amorphous In-Ga-Zn oxide (In:Ga:Zn = 5:1:6), Zn atom (bonded to 4 O; 3.24 Å from the defect) at an O vacancy (charge +2; the missing O was bonded to 4 In; nearest metals In at 1.7 Å, In at 2.1 Å, In at 2.3 Å, In at 2.5 Å and Zn at 3.2 Å) by r²SCAN (remark: such values missed their lab check; a learned potential made the glass; includes a lasting rearrangement of the glass) → quadrupole coupling C_Q of ⁶⁷Zn 43.1 MHz, field-gradient asymmetry η 0.40
amorphous In-Ga-Zn oxide (In:Ga:Zn = 1:3:2), Zn atom (bonded to 5 O at 2.01 to 2.25 Å), defect-free, quenched sample 4 by HSE06 on r2SCAN geometries (remark: such values missed their lab check; a learned potential made the glass; the sign means little, as η is near 1) → quadrupole coupling C_Q of ⁶⁷Zn -20.5 MHz
amorphous InGaZnO4 of low density (5.53 g/cm³), Zn atom (bonded to 4 O; 2.96 Å from the defect) at interstitial H (charge +1; as a hydroxyl; nearest metals In at 2.6 Å, In at 2.7 Å, Zn at 2.8 Å, Zn at 3.0 Å and In at 3.1 Å) by LAK on r2SCAN geometries (remark: such values missed their lab check; a learned potential made the glass) → quadrupole coupling C_Q of ⁶⁷Zn -24.3 MHz
amorphous In-Zn oxide (In:Zn = 1:5), Zn atom (bonded to 4 O at 1.92 to 2.11 Å), defect-free, quenched sample 1 by LAK on r2SCAN geometries (remark: such values missed their lab check; a learned potential made the glass) → quadrupole coupling C_Q of ⁶⁷Zn 30.4 MHz
amorphous In-Ga-Zn oxide (In:Ga:Zn = 1:1:4), Zn atom (bonded to 5 O; 3.67 Å from the defect) at an O vacancy holding one H (charge +1; as H on metal; the missing O was bonded to 2 Ga and 1 Zn; nearest metals Zn at 1.9 Å, Ga at 1.9 Å, Ga at 1.9 Å, Ga at 3.2 Å and Ga at 3.4 Å) by HSE06 on r2SCAN geometries (remark: such values missed their lab check; a learned potential made the glass) → quadrupole coupling C_Q of ⁶⁷Zn -3.4 MHz
amorphous In-Zn-O with In:Zn = 1:2, Zn atom (bonded to 4 O at 1.91 to 2.14 Å), non-defective cell, melt-quench realization 2 by r²SCAN (remark: such values missed their lab check; a learned potential made the glass) → quadrupole coupling C_Q of ⁶⁷Zn 26.5 MHz, field-gradient asymmetry η 0.52
amorphous In-Zn oxide (In:Zn = 1:1), Zn atom (bonded to 4 O at 1.99 to 2.05 Å), defect-free, quenched sample 3 by LAK on r2SCAN geometries (remark: such values missed their lab check; a learned potential made the glass; the sign means little, as η is near 1) → quadrupole coupling C_Q of ⁶⁷Zn 21.5 MHz
non-crystalline In–Ga–Zn oxide with [In]:[Ga]:[Zn] = 1:2:1, Zn atom (bonded to 4 O at 1.90 to 2.08 Å), non-defective cell, melt-quench realization 4 by r²SCAN (remark: such values missed their lab check; a learned potential made the glass) → quadrupole coupling C_Q of ⁶⁷Zn -24.0 MHz, field-gradient asymmetry η 0.25